1. Si(100)-(2×1), with one OH and one H on each dimer, and every OH on the same side of the row, HfCl4 adsorbed on a full inhibitor layer of (dimethylamino)trimethylsilane (bound by SiMe3(NMe2) + H* → SiC3H9* + C2H7N; 3.4 per nm²), less one molecule per cell,, 1.18 nm² cell, gas at 10 Pa: transition-state theory on r²SCAN+rVV10 (remark: not checked against measurements; with estimated vibrations) log10 of the equilibrium fractional coverage by the intact molecule, ignoring reactions (250 °C) -4.6
2. α-cristobalite SiO₂(101) slab terminated with OCH₃ at 4.9 groups/nm², tricarbonyl(trimethylenemethane)ruthenium adsorbed, 10 Pa gas pressure, 1.63 nm² cell: transition-state theory on ωB97M-V//r²SCAN+rVV10 (remark: not checked against measurements) log10 of the equilibrium fractional coverage by the intact molecule, ignoring reactions (250 °C) -8.4
3. amorphous Al2O3 with 7.2 OH per nm², MoO2Cl2 adsorbed on a full inhibitor layer of octylphosphonic acid (bound by OctPO3H2 → OctPO3H2*; 4.5 per nm²), 1.11 nm² cell, gas at 10 Pa: transition-state theory on optB88-vdW//r²SCAN+rVV10 (remark: not checked against measurements; one patch of a glass that a learned potential made; the reference layer relaxed to a lower form; the slab has a lower form; with estimated vibrations) log10 of the equilibrium fractional coverage by the intact molecule, ignoring reactions (400 °C) -9.5
4. MoO₂Br₂-reacted amorphous MoO₃ (4.1 OH/nm², molybdenum native-oxide model), i.e. after O-H* + MoO₂Br₂ → O-MoO₂Br* + HBr, H2 adsorbed, 10 Pa gas pressure, 1.46 nm² cell: transition-state theory on rev-vdW-DF2//r²SCAN+rVV10 (remark: not checked against measurements; one patch of a glass that a learned potential made; the precursor's own reaction is doubtful) log10 of the equilibrium fractional coverage by the intact molecule, ignoring reactions (250 °C) -7.1
5. disordered RuO2 layer on Ru(0001), with 3.8 OH per nm² (a model of ruthenium's native oxide), carrying the product of O-H* + MoOF4 → O-MoOF3* + HF, H2 adsorbed, 1.57 nm² cell, gas at 10 Pa: transition-state theory on optB88-vdW//r²SCAN+rVV10 (remark: not checked against measurements; its electronic state is in doubt; one patch of a glass that a learned potential made) log10 of the equilibrium fractional coverage by the intact molecule, ignoring reactions (250 °C) -7.2
6. bare W(110) surface, (cyclopentadienyl)tris(dimethylamido)hafnium adsorbed on a full inhibitor layer of butyltrihydroxysilane (bound by Si(nBu)(OH)3 → SiC4H11O3* + ½ H2; 5.4 per nm²), less one molecule per cell,, 10 Pa gas pressure, 1.48 nm² cell: transition-state theory on optB88-vdW//r²SCAN+rVV10 (remark: not checked against measurements; the reference layer relaxed to a lower form; with estimated vibrations) log10 of the equilibrium fractional coverage by the intact molecule, ignoring reactions (250 °C) -6.7
7. bare Pt(111) surface, HfCl4 adsorbed on a full inhibitor layer of butanal (bound by butanal → C4H7O* + ½ H2; 5.4 per nm²), less one molecule per cell,, 10 Pa gas pressure, 1.67 nm² cell: transition-state theory on rev-vdW-DF2//r²SCAN+rVV10 (remark: not checked against measurements; the reference layer relaxed to a lower form; with estimated vibrations) log10 of the equilibrium fractional coverage by the intact molecule, ignoring reactions (250 °C) -5.8
8. β-Si3N4(0001) with 6.0 OH and 6.0 NH per nm², carrying the product of Ru(chd)(CO)3 → Ru(chd)(CO)2* + CO, H2 adsorbed, 10 Pa gas pressure, 1.50 nm² cell: transition-state theory on rev-vdW-DF2//r²SCAN+rVV10 (remark: not checked against measurements; the reference surface relaxed to a lower form; the slab has a lower form) log10 of the equilibrium fractional coverage by the intact molecule, ignoring reactions (250 °C) -7.9
9. bare Ru(0001), TiI4 adsorbed on a full inhibitor layer of butanethiol (bound by BuSH → C4H9S* + ½ H2; 5.7 per nm²), less one molecule per cell,, 1.57 nm² cell, gas at 10 Pa: transition-state theory on rev-vdW-DF2//r²SCAN+rVV10 (remark: not checked against measurements; the adsorbed precursor is ionized, so this holds only at about one per cell; with estimated vibrations) log10 of the equilibrium fractional coverage by the intact molecule, ignoring reactions (400 °C) -8.0
10. clean TiN (100) facet, Mo(CO)6 adsorbed on a full inhibitor layer of benzaldehyde (bound by benzaldehyde → benzaldehyde*; 2.2 per nm²), less one molecule per cell,, 10 Pa gas pressure, 1.78 nm² cell: transition-state theory on r²SCAN+rVV10 (remark: not checked against measurements; its electronic state is in doubt; with estimated vibrations) log10 of the equilibrium fractional coverage by the intact molecule, ignoring reactions (250 °C) -2.6
11. non-crystalline HfO₂ with 6.7 surface OH groups per square nanometer, H2O adsorbed on a full inhibitor layer of acetic acid (bound by AcOH + OH* → C2H3O2* + H2O; 6.7 per nm²), 10 Pa gas pressure, 1.19 nm² cell: transition-state theory on rev-vdW-DF2//r²SCAN+rVV10 (remark: r2SCAN+rVV10 missed its lab check on layers' densities and losses; one patch of a glass that a learned potential made) log10 of the equilibrium fractional coverage by the intact molecule, ignoring reactions (250 °C) -6.9
12. bare Cu(111) surface, dicarbonyl(cyclopentadienyl)cobalt adsorbed on a full inhibitor layer of acetylacetone (enol) (bound by Hacac → C5H7O2* + ½ H2; 2.7 per nm²), less one molecule per cell,, 10 Pa gas pressure, 1.48 nm² cell: transition-state theory on optB88-vdW//r²SCAN+rVV10 (remark: not checked against measurements; the inhibitors move aside, over an unknown barrier; with estimated vibrations) log10 of the equilibrium fractional coverage by the intact molecule, ignoring reactions (250 °C) -3.7